Calculated properties

Task: estimate the DFT (PBEsol) result for LiNbO3-type LiTaO3.
Answer: lattice parameter a 5.140 Å, cell length c 13.77 Å, theoretical density 7.460 g/cc, average nearest-neighbor distance ⟨d_NN⟩ 1.940 Å and minimum nearest-neighbour distance 1.915 Å
Measurements on it find a = 5.155, c = 13.784 Å (undoped, melt Li/Ta 0.951, powder X-ray diffraction) and a density of 7.4564 g/cm³ (single crystal).

Task: estimate the DFT (PBEsol) result for Sc2AlN3 (space group C2/c, #15).
Answer: lattice parameter a 5.309 Å, b-axis lattice constant 9.282 Å, cell length c 5.316 Å, theoretical density 4.257 g/cc, average nearest-neighbor distance ⟨d_NN⟩ 2.125 Å and ∠(a, c) of the conventional cell 108.8 deg

Task: estimate the DFT (PBEsol) result for a (100) slab of Pd2GaSb (about 7 Å thick (on the ordered crystal's own axes)).
Answer: lattice parameter a 5.926 Å, b-axis lattice constant 6.272 Å, average nearest-neighbor distance ⟨d_NN⟩ 2.517 Å and thickness between the outermost atoms 6.114 Å

Q: What does r2SCAN meta-GGA give for Ta3VW2N6 (space group Pmm2, #25)?
A: The lattice parameter a is 2.903 Å, the b-axis lattice constant is 8.507 Å and the cell length c is 4.998 Å.

Q: What does DFT (PBE) give for Al on a lattice site in cubic diamond (C) (1 in 54)?
A: The lattice parameter a is 3.614 Å, the average bond length at the dopant site (4 nearest neighbors) is 1.790 Å and the atomic volume change ΔΩ/Ω_0 is 3.409 %.

Q: What does DFT (PBEsol) give for S substituting for Sb in rock salt YSb (1 in 16)?
A: The lattice parameter a is 6.086 Å, the average bond length at the dopant site (6 nearest neighbors) is 2.960 Å and the atomic volume change ΔΩ/Ω_0 is -1.662 %.

Task: estimate the DFT (PBEsol) result for N substituting for O (site 2 of 5) in GeSiO4 (space group C2) (1 in 24).
Answer: lattice parameter a 8.918 Å, b-axis lattice constant 5.059 Å, cell length c 8.427 Å, average bond length at the dopant site (2 nearest neighbors) 1.701 Å and atomic volume change ΔΩ/Ω_0 0.412 %

Q: What does DFT (PBE) give for SnSi2O6 (space group C2/c, #15)?
A: The lattice parameter a is 9.847 Å, the b-axis lattice constant is 9.028 Å, the cell length c is 5.415 Å, the theoretical density is 3.965 g/cc, the average nearest-neighbor distance ⟨d_NN⟩ is 1.675 Å and the ∠(a, c) of the conventional cell is 109.5 deg.